Compound	Space group	Functional	Remark	Result
Al1 O4 V1	F-43m	r²SCAN	doubtful	mh* (harmonic average over directions) 1.808 m_e
Ag1 Na2 O4 P1	I-42m	r²SCAN	-	mh* (harmonic average over directions) 1.703 m_e
As1 Ca2 Cd2 Cl1 S2	Imm2	r2SCAN+D3(BJ)-ATM	doubtful	mh* (harmonic average over directions) 1.089 m_e
Cs2PuBr6	P-3m1	GGA-PBEsol	doubtful: the gap is so narrow that the bands may be inverted	mh* (harmonic average over directions) 3.475 m_e
Rb2 Se4 Ta1 Tl1	I-42m	rev-vdW-DF2	doubtful	mh* (harmonic average over directions) 0.971 m_e
La1 Na1 O1 Te1	P4/nmm	r2SCAN+D3(BJ)-ATM	doubtful	mh* (harmonic average over directions) 0.657 m_e
ZnHgSeTe	Cm	HSE	-	mh* (harmonic average over directions) 0.147 m_e
N2 O1 Zr2	I4/mmm	rSCAN	doubtful	mh* (harmonic average over directions) 0.754 m_e
Al2 Mg2 Se3 Te2	P-3m1	r2SCAN+D3(BJ)	doubtful: two programs disagree under rVV10	mh* (harmonic average over directions) 0.703 m_e
P1 Pd1 Sc1	F-43m	DFT-LDA	-	mh* (harmonic average over directions) 0.258 m_e; Hill shear modulus 46.85 GPa; Young's modulus E in the Hill approximation 126.5 GPa; c11 177.2 GPa; c12 122.3 GPa
Ca1 H1 N1 Sr1	R3m	GGA-PBEsol	doubtful	mh* (harmonic average over directions) 3.344 m_e
Ag1 Al1 Se1 Te1	I2₁2₁2₁	mTASK	doubtful	mh* (harmonic average over directions) 0.483 m_e